Computed values

crystal	symmetry	case	theory	remark	result
Pb₂Sn₂Te₂SSe	Cm, monoclinic	-	hybrid DFT (HSE06)	-	energy of mixing from Pb2Sn2S3Se and Pb2Sn2Te3Se in the Cm structure 15.59 meV/atom
YScAg	I4mm, tetragonal	-	HSEsol	-	volume 24 Å³ per atom
NiAl₄	R3̄m, rhombohedral	-	DFT (r2SCAN)	-	lowest optical phonon at the zone centre (negative if imaginary) 100.3 cm⁻¹
Cd₄SSe₂Te	P3m1, trigonal	-	Stillinger-Weber (force field)	-	volume 28 Å³ per atom
SrLaAg2Ga2	P-3m1	-	DFT (r2SCAN)	without LO-TO splitting	highest zone-center phonon frequency 157 cm⁻¹
Li₂AlGaSe₄	I4̄, tetragonal	-	DFT (r2SCAN)	-	volume 23 Å³ per atom
SbGeSi6	R3	-	PET-OMat-S (machine-learned potential)	-	volume 20 Å³ per atom
MgCd₂HgSeTe₃	Cm, monoclinic	-	hybrid DFT (HSE06)	-	theoretical smallest direct gap 1.222 eV
W2InGaO8	Imm2	-	r2SCAN-L	-	density of states within about 0.4 eV of the Fermi level 0.455 states/eV per atom
ZnSiN2	P3m1	+1.5% uniaxial strain along [11-20], other dimensions held	hybrid DFT (HSE06)	-	theoretical smallest direct gap 1.951 eV
CsPbTlCl6	P312	-	evGW@r2SCAN	-	theoretical smallest direct gap 5.477 eV
Hf₂SnSe₆	P3̄m1, trigonal	+0.5% biaxial strain parallel to (0001)	HSE06+D3	-	volume 26 Å³ per atom
Li₂HgSiS₃Se	Cm, monoclinic	-	hybrid DFT (HSE06)	-	density 4.053 g/cm³; mean distance to the nearest neighbour 2.275 Å; lattice constant a 7.886 Å; lattice constant b 7.806 Å; lattice constant c 6.780 Å; β of the conventional cell 124.9 °
LaNiCu2	R3m	-	DFT (r2SCAN)	-	resistivity from phonons at 300 K (in the basal plane) 20.41 μΩ cm; resistivity from phonons at 300 K (along c) 58.88 μΩ cm; electron-phonon coupling constant λ 0.301; electrons' mean free path at 300 K 6.730 nm
MgCdZnSe₃	Cm, monoclinic	-	SCAN+rVV10	-	volume 25 Å³ per atom
Sr₆Te₂S₃Se	C2, monoclinic	-	DFT-PBEsol	-	theoretical band gap 1.7 eV
ScGaAlN₃	I4mm, tetragonal	+4.5% (110) biaxial strain, out-of-plane dimension fixed	TASK	-	theoretical smallest direct gap 1.781 eV
FeRhCoSi	F4̄3m, cubic	uniaxial [001] strain of +2%	r2SCAN+rVV10	-	volume 12 Å³ per atom
OsGa	Pm3̄m, cubic	at the lattice parameters of FeGa	DFT (r2SCAN)	-	density of states within about 0.2 eV of the Fermi level 0.609 states/eV per atom; mean Fermi velocity 7.182 10⁵ m/s
RbScF2Cl2	P4/mmm	-	DFT (r2SCAN)	-	mean electronic relative permittivity 2.549; long-wavelength refractive index (mean over directions) 1.597; birefringence (extraordinary less ordinary index) 0.125
NbRhPb	F4̄3m, cubic	at the lattice parameters of NbRhSn	hybrid DFT (HSE06)	-	theoretical smallest direct gap 1.699 eV
Hf₂ZrVN₄	Pmmm, orthorhombic	-	r2SCAN+D3(BJ)	-	net magnetic moment 0.3 μB per atom
ReRh2	Cmcm	-	DFT (r2SCAN)	-	theoretical band gap 0.0 eV
NaCuInGaTe₄	I4̄, tetragonal	-	vdW-DF-cx	-	formation energy -0.3 eV per atom